Calculated properties

ordered Sr0.75Ca0.25Cl2 in Pm-3m, #221
functional: PET-OMat-S (machine-learned potential)
formation enthalpy: -2.64 eV/atom